DFT results

Within r²SCAN, Ba2AlNbO6 in P63/mmc is found to have a formation energy per atom of -3.21 eV per atom.
Hg3Bi2Sb2 in R-3m was studied in r2SCAN+D4, where its formation energy per atom equals 0.04 eV per atom.
Rb₂Mg₃Mo₆O₁₆ (rubidium magnesium molybdenum oxide) in No. 164 was studied in r²SCAN, where its formation energy per atom equals -2.27 eV per atom.
Within r2SCAN+rVV10, Nd₂CoNiSi₂ (neodymium cobalt nickel silicide) in No. 115 is found to have a formation energy per atom of -0.72 eV per atom.
Within r2SCAN+rVV10, Sc2HfPt3SnSb2 in Cmc21 is found to have a formation energy per atom of -1.03 eV per atom.
Zr3Ag2Al in P4/mmm was studied in r²SCAN, where its formation energy per atom equals -0.19 eV per atom.
the Mn-Fe-Ga compound Mn₄Fe₃Ga₂ in No. 2 was studied in r²SCAN, where its formation energy per atom equals -0.06 eV per atom.
Ag₃NbSe₄ (silver niobium selenide) in No. 215 was studied in r2SCAN+rVV10, where its formation energy per atom equals -0.44 eV per atom.
Within r2SCAN+U, FeGa₇(BAs₄O₁₆)(AsO₄)₅ in No. 1 is found to have a formation energy per atom of -1.73 eV per atom.
Within r²SCAN, Fe₂O₃ (iron oxide) in No. 61 is found to have a formation energy per atom of -1.65 eV per atom. Measurements on Fe2O3 (hematite, R-3c) find a formation enthalpy of -196.5 kcal/mol, or -1.704 eV/atom (298 K).
HfP2O7 in P21/c was studied in r2SCAN+rVV10, where its formation energy per atom equals -2.89 eV per atom.
Within r2SCAN+D4, La₅Au₂Bi₃Sb₂ (lanthanum gold bismuth antimonide) in No. 139 is found to have a formation energy per atom of -1.13 eV per atom.
Within r²SCAN, Rh6InAl4Sn in Immm is found to have a formation energy per atom of -0.91 eV per atom.
KTaN₂ (potassium tantalum nitride) in No. 146 was studied in r²SCAN, where its formation energy per atom equals -1.04 eV per atom.
KTl₆MoP₈O₁₆F₁₆ in No. 12 was studied in r2SCAN+rVV10, where its formation energy per atom equals -2.25 eV per atom.
Within r²SCAN, Zr₃Pd₄Ge₂Si₂ in No. 71 is found to have a formation energy per atom of -0.89 eV per atom.
Li₄Mg₂Mn₂Sc₃AlO₁₂ in No. 5 was studied in r2SCAN+U, where its formation energy per atom equals -2.96 eV per atom.
Within r²SCAN, the Sc-Ru-Pt compound Sc₂RuPt in No. 225 is found to have a formation energy per atom of -1.02 eV per atom.
Cd4S3Cl2 in I-4m2 was studied in r2SCAN+rVV10, where its formation energy per atom equals -0.96 eV per atom.
Zn₃(OH)₂S₂ in No. 43 was studied in r2SCAN+rVV10, where its formation energy per atom equals -1.10 eV per atom.
the Hf-Zr-Os-Hg compound Hf₃Zr₃Os₄Hg₃ in No. 160 was studied in r²SCAN, where its formation energy per atom equals -0.32 eV per atom.
GeSi₇C₈ in No. 160 was studied in r²SCAN, where its formation energy per atom equals -0.13 eV per atom.
Nb₅Pd₅Te₂ (niobium palladium telluride) in No. 115 was studied in r²SCAN, where its formation energy per atom equals -0.34 eV per atom.
In₂Ga₃Sb₃As₂ in No. 44 was studied in r2SCAN+rVV10, where its formation energy per atom equals -0.27 eV per atom.